Calculated properties

1. Sc2S2Se(100) surface [Immm, orthorhombic], 11.1 Å film: HSE conduction band minimum below the vacuum level 3.58 eV
2. CaSn2S3 [I4/mmm], (110) surface, 11.4 Å film: HSE computed lowest direct band-gap energy E_dir 2.081 eV
3. Ga5N2P2As [Imm2]: GGA-PBEsol V/N 16.5 Å³/atom
4. Ni4Rh3, thin (001)-oriented layer, about 12 Å thick ({100} on the underlying cubic axes): DFT-LDA electronic density of states near the Fermi level (within about 0.2 eV) 2.135 states/eV per atom, spin polarisation of the electronic states near the Fermi level -15.20 %, highest spin moment of any atom 0.509 Bohr magnetons
5. Ag2GeTe3 [Cmc21]: SCAN+rVV10 (remark: doubtful: it includes the strain energy of another functional's geometry) heat of formation -0.01 eV/atom
6. GaIr2YSi(100) surface [P4/nmm, tetragonal], 4.1 Å film: r²SCAN average nearest-neighbor distance 2.473 Å, film thickness measured between the outermost atomic centers 2.397 Å, minimum nearest-neighbour distance 2.323 Å
7. Ga3In3P2As4 [Pm, monoclinic]: r²SCAN bulk modulus K 68 GPa
8. GaZn2AuBa [I4mm, tetragonal], europium dopant on a barium site, 1 in 5: HSE electronic density of states near the Fermi level (within about 0.4 eV) 0.400 states/eV per atom, spin polarisation of the electronic states near the Fermi level 0.61 %, cell spin magnetic moment 7.483 Bohr magnetons, highest spin moment of any atom 7.013 Bohr magnetons
9. Al13Mn4Si4 [I-4m2, tetragonal], iron dopant on a manganese site, 1 in 8: PBEsol+DMFT largest long-lived d-shell local moment in the paramagnetic state 0.434 Bohr magnetons, maximum instantaneous local moment of a d shell 1.903 Bohr magnetons
10. Ir4Mg(110) surface [I4/m, tetragonal], 4.3 Å film: HSE electronic density of states near the Fermi level (within about 0.2 eV) 0.550 states/eV per atom
11. Ga2Mg2S2Se3 [P-3m1, trigonal]: rVV10 effective mass of electrons 0.11 m₀
12. Pd5Ba2B4 [C2/m, monoclinic], chlorine dopant on a boron site (9-fold site), 1 in 12: HSE electronic density of states near the Fermi level (within about 0.4 eV) 0.187 states/eV per atom
13. ordered LiSn0.5Ge0.5S2 [Cm, monoclinic], neutral interstitial tin, 32-atom cell, from the pure elements: r2SCAN+SOC (remark: doubtful: it includes the strain energy of another functional's geometry) ΔEf 2.48 eV
14. Zn2GaNO2 [Cmc21], Pb substituting for Ga, 1 in 6: HSE (remark: doubtful: it includes the strain energy of another functional's geometry) substitutional energy 4.29 eV
15. ordered ReS0.5Se1.5 [P-1, triclinic], antimony dopant on a selenium site (site 2 of 3), 1 in 18: r2SCAN+D3(BJ)-ATM substitutional energy 1.94 eV
16. Nb4CuSi [P4/mcc]: DFT-LDA electronic density of states near the Fermi level (within about 0.4 eV) 0.894 states/eV per atom
17. Al3CuAu2Hf3(10-10) surface [P-62m, hexagonal], 17.5 Å film: optPBE-vdW computed bandgap energy 0.00 eV
18. FeF2(100) surface [C2/m, monoclinic], 7.7 Å film: PBEsol+DMFT (remark: not the ground state) largest long-lived d-shell local moment in the paramagnetic state 3.921 Bohr magnetons, maximum instantaneous local moment of a d shell 3.932 Bohr magnetons
19. SrTeO4, thin (100)-oriented layer, about 8 Å thick, with Se for the outermost O: GGA-PBEsol conduction band minimum below the vacuum level 5.01 eV
20. Pt5Ti(100) surface [Cmmm, orthorhombic], 5.8 Å film: GGA-PBEsol γ_surf 2.48 J/m2
21. ScBN2 [P3m1, trigonal]: MACE-MPA-0 (machine-learned potential) V/N 10.0 Å³/atom
22. Pt3Fe(100) surface [I4/mmm, tetragonal], 3.9 Å film: DFT-LDA total magnetic moment per atom 1.10 Bohr magnetons per atom
23. ScLuC3N6 [R3, rhombohedral]: GGA-PBEsol polycrystalline longitudinal sound velocity 5.700 km s⁻¹, vt (polycrystal) 2.808 km s⁻¹, Debye characteristic temperature from elastic data 387.4 K
24. CrMo3Ta2C6 [P3m1, trigonal]: SCAN+rVV10 electronic density of states near the Fermi level (within about 0.4 eV) 0.423 states/eV per atom